Calculated properties

Al2Sc (Fd-3m), free-standing 1.53 nm thick (111) film, 13 atomic layers, both faces Al-terminated and cut 1.64 Å above the next Sc layer | RPBE on rescaled r²SCAN geometries (remark: not checked against measurements) | excess energy with respect to bulk at 0 K with metallic aluminum as the reference for surplus atoms: 0.124 eV/atom | excess energy normalised by nominal surface area (T = 0 K, extra atoms referred to aluminum metal): 0.82 J/m^2
dicobalt hexacarbonyl tert-butylacetylene adsorbed on bare β-Ga2O3(010), undissociated, 0.73 molecules/nm² | r²SCAN+rVV10 (remark: the surface is metastable, as it has a lower form) | largest change in d(Co–Co) from the free to the adsorbed molecule: -0.025 Å